Computed values

Calculations on a Ga atom (neighbours O at 1.81, 1.84 and 1.88 Å; H at 1.59 Å; nearest metal Ga at 2.81 Å; 1.59 Å from the defect) at interstitial H (charge -1; as H on metal; nearest metals Ga at 1.6 Å, Ga at 2.1 Å, Zn at 3.3 Å, In at 3.3 Å and Ga at 3.3 Å) in amorphous InGaZnO4 with DFT-r2SCAN (remark: not checked against measurements; a learned potential made the glass; usually not the lowest form at this charge; without the cell's charged background, about 0.2 eV higher per unit of positive charge; with the core hole its sign may differ) yield an initial-state Ga 1s core-level shift (CLS) from the mean Ga binding energy in the defect-free film of -0.28 eV and a Ga 1s BE shift (initial state only, same atom, defective minus pristine) of -0.10 eV.
With DFT-r2SCAN, we obtain for a Ga atom (neighbours O at 1.83, 1.83, 1.87 and 1.88 Å; nearest metal Ga at 2.91 Å; 2.17 Å from the defect) at an O vacancy (charge +2; the missing O was bonded to 4 Ga; nearest metals Ga at 2.1 Å, Ga at 2.2 Å, Ga at 2.3 Å, Ga at 2.4 Å and Ga at 3.3 Å) in amorphous Ga₂O₃ (remark: not checked against measurements; a learned potential made the glass; without the cell's charged background, about 0.2 eV higher per unit of positive charge; with the core hole its sign may differ) an initial-state Ga 1s core-level shift (CLS) from the mean Ga binding energy in the defect-free film of 0.47 eV and a Ga 1s BE shift (initial state only, same atom, defective minus pristine) of 0.44 eV.